Computed values

formula  system  theory  remark  result
amorphous InGaZnO4 with 6.9 OH per nm²  band of the Ga-O stretch of O bonded to three Ga and Zn (mixed with the Zn-O stretch of O bonded to three Ga and Zn; one mode per cell) at the reacting site before the step O-GaMe2* + H2O → O-GaMe(OH)* + CH4 (earlier: GaMe3 binds at O-H and loses Me as CH4), 1.2 nm² cell  r²SCAN+rVV10  one small patch, and a learned potential made the glass  average length of the stretching bonds 1.944 Å; Cartesian harmonic force constant k coupling the two atoms along their bond 7.0 eV/Å²
SiO2(101) (α-cristobalite, 4.9 single silanols/nm²)  band of the O-H stretch of hydrogen-bonded OH bonded to Si (the higher in wavenumber of 2 such; one mode per cell) at the reacting site after the step O-Ru(EtCp)* + N2H4 → O-Ru(NHNH2)* + EtCpH (earlier: Ru(EtCp)(dmpd) binds at O-H and loses dmpd as Hdmpd; dmpd = 2,4-dimethylpentadienyl), 1.6 nm² cell  r²SCAN+rVV10  the product may have lower forms  average length of the stretching bonds 0.977 Å; Cartesian harmonic force constant k coupling the two atoms along their bond 43.0 eV/Å²; hydrogen-to-oxygen distance in the hydrogen bond 1.99 Å
Si(111) with each topmost Si atom capped by a single CH3 group  band of the Si-C stretch of CH3 bonded to Si (9 modes per cell), 1.2 nm² cell  PBEsol  -  average length of the stretching bonds 1.907 Å
hydroxylated m-HfO2(-111) with 2.3 terminal and 2.3 bridging OH groups per nm²  band of the Hf-O stretch of O bonded to Hf and Si (mixed with the antisymmetric Hf-O stretch of O bonded to three Hf and Si; Si-O stretch of O bonded to three Hf and Si; one mode per cell) at the reacting site after the step O-H* + Si(nPr)Cl3 → O-Si(nPr)Cl2* + HCl, 1.3 nm² cell  PBEsol  the product may have lower forms  average length of the stretching bonds 2.059 Å
clean Ru(0001) surface  band of the antisymmetric Ru-B stretch of B bonded to three Ru (mixed with the antisymmetric stretch of H bonded to B and Ru; the higher in wavenumber of 2 such; one mode per cell) at the reacting site after the step BH3 → BH2* + H*, 1.0 nm² cell  PBEsol  the product may have lower forms  average length of the stretching bonds 2.061 Å